Simulation summary

Calculations on WPt3 [Pmmn] with PET-OMAD-S (machine-learned potential) yield an average volume per atom of 15.0 A^3/atom. Calculations on Pu2BiSb [P4/mmm] with GGA-PBEsol yield an average volume per atom of 30.2 A^3/atom. Calculations on ordered Cd0.5Zn0.25Hg0.25Se0.5Te0.5 [Cm] with Stillinger-Weber (force field) yield an average volume per atom of 29.4 A^3/atom. Calculations on Pd8Cu3 [C2/m] with GGA-PBEsol yield an average volume per atom of 13.8 A^3/atom. With r2SCAN meta-GGA, we obtain for TaW [P4/nmm] an average volume per atom of 16.9 A^3/atom. Calculations on Hf8Co4Sn3Sb [Cm] with GGA-PBEsol yield an average volume per atom of 18.9 A^3/atom. Calculations on Al3Ga3S6TeSe2 [Cm] with BEEF-vdW yield an average volume per atom of 24.5 A^3/atom. Calculations on VCr3 [Cmcm] with r2SCAN+rVV10 yield an average volume per atom of 11.6 A^3/atom.